Calculated properties

Compound & Theory & Result \\
\hline
P4/mmm NbIr(110) on I4/mmm Sr2TiO4(001) & r²SCAN+rVV10 & shortest film–substrate distance 1.99 angstrom; interface dipole 3.45 eV \\
P4/mmm Sr2Nb5O9(001) on R3m GeTe(11-20) & r²SCAN+rVV10 & shortest film–substrate distance 3.26 angstrom; interface dipole -2.31 eV \\
P-6m2 MoP(10-11) on P-3m1 TiS2(0001) & r²SCAN+rVV10 & shortest film–substrate distance 2.41 angstrom; interface dipole -1.29 eV \\
I4/mcm CoSn2(110) on P212121 BaSiO3(001) & r²SCAN+rVV10 & shortest film–substrate distance 2.22 angstrom; interface dipole 2.19 eV \\
Al(111) (Fm$\bar{3}$m)/SnWO$_{4}$(010) (Pnna) interface & r²SCAN+rVV10 & shortest film–substrate distance 2.87 angstrom; interface dipole 0.148 eV \\
OsP$_{2}$(010) (Pnnm)/Si(100) (Fd$\bar{3}$m) interface, lattice match 3 & r²SCAN+rVV10 & shortest film–substrate distance 2.24 angstrom; interface dipole 0.0181 eV \\
TmIn$_{3}$(100) (Pm$\bar{3}$m)/C(111) (Fd$\bar{3}$m) interface, lattice match 3 & r²SCAN+rVV10 & shortest film–substrate distance 2.25 angstrom \\
Bi$_{2}$Ti$_{4}$O$_{11}$(20$\bar{1}$) (C2/c)/Si(111) (Fd$\bar{3}$m) interface, lattice match 3 & r²SCAN+rVV10 & shortest film–substrate distance 1.67 angstrom \\
Fm-3m Al(110) on Cmc21 Ag5SbS4(010) & r²SCAN+rVV10 & shortest film–substrate distance 2.20 angstrom; interface dipole -1.53 eV \\
TiN(100) (Fm$\bar{3}$m)/RbAu(110) (Pm$\bar{3}$m) interface, lattice match 2 & r²SCAN+rVV10 & shortest film–substrate distance 2.92 angstrom; interface dipole 0.254 eV \\
Cu(111) (Fm$\bar{3}$m)/AcCl$_{3}$(10$\bar{1}$0) (P6$_{3}$/m) interface & r²SCAN+rVV10 & shortest film–substrate distance 2.37 angstrom; interface dipole 0.316 eV \\
TiSi$_{2}$(010) (Fddd)/ZnSnAs$_{2}$(110) (I$\bar{4}$2d) interface & r²SCAN+rVV10 & shortest film–substrate distance 2.33 angstrom; interface dipole -0.0361 eV \\
HfSiS(001) (P4/nmm)/BP(110) (F$\bar{4}$3m) interface & r²SCAN+rVV10 & shortest film–substrate distance 3.27 angstrom; interface dipole -0.367 eV \\
Ag(111) (Fm$\bar{3}$m)/CaMgC$_{2}$O$_{6}$(21$\bar{3}$4) (R$\bar{3}$) interface & r²SCAN+rVV10 & shortest film–substrate distance 2.44 angstrom; interface dipole 0.531 eV \\
Fm-3m Ca(110) on P-4m2 InGaP2(112) [zincblende (110)] & r²SCAN+rVV10 & shortest film–substrate distance 2.77 angstrom; interface dipole -1.50 eV \\
Mo$_{3}$B$_{2}$(110) (P4/mbm)/Si$_{2}$N$_{2}$O(010) (Cmc2$_{1}$) interface & r²SCAN+rVV10 & shortest film–substrate distance 1.47 angstrom; interface dipole -0.0783 eV \\